amorphous SiO2 with 4.1 OH per nm², reaction O-H* + Mo(cht)(CO)3 → O-Mo(CO)3(cht·H)* (Mo(cht)(CO)3 = tricarbonyl(cycloheptatriene)molybdenum) at a full inhibitor layer of bis(dimethylamino)dimethylsilane (bound by SiMe2(NMe2)2 + H* → SiC4H12N* + C2H7N; 2.1 per nm²), less one molecule per cell,, 1.45 nm² cell by r2SCAN+rVV10 (remark: one patch of a glass that a learned potential made; the reference layer relaxed to a lower form; the slab has a lower form) → Bader charge of the reacting O atom at the transition state -1.50 e, Bader charge of the reacting H atom at the transition state 0.30 e, Bader charge of the reacting Mo atom at the transition state 1.42 e, Bader charge of the reacting C atom at the transition state -0.19 e